Computed values

| Compound | Space group | Case | Theory | Remark | Result |
|---|---|---|---|---|---|
| AlH3Cl* + RhCl2* → AlH2Cl* + RhHCl2* step on the (110) surface of RhAl with mixed Al/Rh termination | - | - | harmonic transition-state theory on optB88-vdW//rev-vdW-DF2 | the same calculation in rev-vdW-DF2 missed its lab check on barriers; only an estimate, as no saddle converged; further bonds break past the saddle | common logarithm of the rate constant of the forward reaction in s⁻¹ per site, at 200 °C and unit coverages 5.8; common logarithm of the rate constant of the forward reaction in s⁻¹ per site, at 300 °C and unit coverages 7.0; common logarithm of the rate constant of the forward reaction in s⁻¹ per site, at 400 °C and unit coverages 7.9; log10 of the reverse rate constant in s⁻¹ at 300 °C, per site at unit coverages 5.1 |
| melt-quenched amorphous InGaZnO4 (quench rate 3 K/ps) | - | O atom (bonded to 1 In and 2 Ga; 1.71 Å from the defect) at interstitial H (charge +1; as a hydroxyl; nearest metals Zn at 2.4 Å, Zn at 2.4 Å, In at 2.5 Å, Ga at 2.6 Å and Ga at 2.9 Å) | DFT-r2SCAN | such values missed their lab check; a learned potential made the glass; includes a lasting rearrangement of the glass | oxygen-17 quadrupolar coupling C_Q 4.21 MHz; electric-field-gradient (EFG) asymmetry η 0.88 |
| CHF3 adsorbed on fluorinated rutile TiO2(110), with 5.2 terminal F and 5.2 bridging F per nm² | - | coverage 0.87 per nm², intact | r2SCAN+rVV10 | the surface is metastable, as it has a lower form | net charge of the adsorbed species by Bader partitioning 0.00 e; adsorption-induced vacuum level shift -0.05 eV |
| aqueous-phase B–O bond scission by HF + H3O⁺ in the B2O3 model cluster B(OH)2-OB(OH)2 | - | 3 extra explicit H2O, [preassociated etchant] = 1 M, associative mechanism | PBE0-D3(BJ)/SMD//B3LYP-D4 | this method missed its lab check | G_rel of the reactant complex (RC) at 25 °C, with the infinitely separated reactants set to zero 27.4 kJ/mol; free energy of TS1 with respect to the isolated reactants at 25 °C (B–F formation with 3 H transfers) 52.9 kJ/mol; Gibbs free energy at 25 °C of adduct intermediate Int1 referenced to the infinitely separated reactants 15.0 kJ/mol; ΔG of the second intermediate vs. separated reactants (adduct, 25 °C) 25.0 kJ/mol; G_rel of the 3rd TS (B-O bond-breaking step, T = 25 °C, zero at isolated reactants) 35.7 kJ/mol; product-complex free energy at 25 °C, referenced to the free reactants 10.3 kJ/mol |
| oxygen vacancy near the a-SiO2/a-InGaZnO4 interface (model 2) | - | 5.4 Å into the amorphous SiO2 from interface 1, total charge 0, reaction: Si-Si + a free H atom → Si• + H-Si, or a bridge of H | DFT-HSE06 | one path at one site in one model; the start was held apart, and is no minimum; a doubtful saddle; no saddle lies above both ends; not checked against measurements | activation barrier in the forward direction 0.00 eV |
| POCl3 → PCl3 + O (gas phase) | - | - | r2SCAN-D4//ωB97X-D3(BJ) | not checked against measurements | ΔE_diss(0 K) 5.34 eV |
| wurtzite GaN | P6_3mc, no. 186 | Mn incorporated on the Ga sublattice, charge +2, spin 1, about C3v symmetry, nucleus: Ga with 4 N at 1.94 to 1.96 Å, 5.53 Å from the atom with the most spin, mean of 3 alike | DD-PBE0 on HSE06 geometries | the isotropic part lacks core polarization | ⁶⁹Ga isotropic hyperfine coupling 1.89 MHz; ⁶⁹Ga anisotropic hyperfine parameter b (A∥ = a + 2b) 0.14 MHz |
| wurtzite AlN containing 37.5 at.% scandium relative to total cations | - | fully relaxed, one Al30Sc18N48 SQS, uniform switching through the layered hexagonal (P6_3/mmc) structure | DFT-r2SCAN | the same calculation in r2SCAN+rVV10 missed its lab check; probably an upper bound; real films switch at far lower fields | ideal coercive field from the steepest point of the switching energy profile, forward 11.0 MV/cm; backward-switching intrinsic Ec, from the steepest gradient of the energy–polarization path 11.1 MV/cm |
| first transition state in the aqueous cleavage of the Si-O bond of Si(NH2)2(OH)-OSiH3 (a cluster model of silicon oxynitride) by water (helped by H3PO4) | - | 3 further explicit waters, etchant at 1 mol/L, associative path; at this point: Si-O forms and H transfer | ωB97M-V/SMD//B3LYP-D4 | the vibrations don't confirm a saddle | Wiberg bond order between the central Si and the leaving O 0.71; intrinsic atomic orbital (IAO) charge on the Si center 1.82 e; charge of the departing O atom in the intrinsic atomic orbital basis -1.02 e; bond order (Wiberg) of the nascent Si–O bond 0.28 |
| NiSi | Pnma, no. 62 | In in an interstitial position | PBEsol on r2SCAN geometries | not checked against measurements; it pushes an atom of Ni off its site | impurity formation energy of In with μ_In = E_bulk(In) 3.82 eV |
| amorphous Al2O3 with 7.2 OH per nm² | - | reaction O-H* + MoO2Cl2 → O-MoO2Cl* + HCl at a full inhibitor layer of methanethiol (bound by MeSH + OH* → CH3S* + H2O; 4.5 per nm²), less one molecule per cell,, 1.11 nm² cell | r2SCAN+rVV10 | an unconfirmed saddle; one patch of a glass that a learned potential made; the slab has a lower form | length of the reacting H–Cl bond in the transition-state structure 1.76 Å; length of the reacting Mo–O bond in the transition-state structure 2.00 Å; length of the reacting O–H bond in the transition-state structure 1.06 Å; length of the reacting Mo–Cl bond in the transition-state structure 3.25 Å |
| reactant complex of the gas-phase reaction Si(CH3)3(NHSi(CH3)3) + B(OH)(OSiH3)2 → Si(CH3)3(OB(OSiH3)2) + Si(CH3)3(NH2) | - | singlet; second reactant: a molecular model of boron's hydroxyl; surface modeled: silica | ωB97X-D3(BJ) | - | Si-N bond length (bond that breaks during the reaction) 1.75 Å; Mayer bond index of the Si-N bond that the reaction cleaves 0.99; H-O bond length (bond that breaks during the reaction) 0.99 Å; Mayer bond index of the H-O bond that the reaction cleaves 0.84; silicon–oxygen distance for the bond that the reaction forms 3.66 Å; Si-O MBO (bond formed on reaction) 0.02 |